At the transition-state theory on rev-vdW-DF2//r2SCAN+rVV10 level, the reaction C6H5FN* + H* → FC6H4NH2 at a full inhibitor layer of FC6H4NH2 (bound by FC6H4NH2 + OH* → C6H5NF* + H2O; 3.3 per nm²) on amorphous HfO2 with 6.7×10¹⁴ OH/cm² (1.19 nm² periodic slab model) (remark: r2SCAN+rVV10 missed its lab check on layers' densities and losses; one patch of a glass that a learned potential made; with estimated vibrations) shows a log10 of the rate constant of the forward reaction in s⁻¹ (250 °C) of 4.1.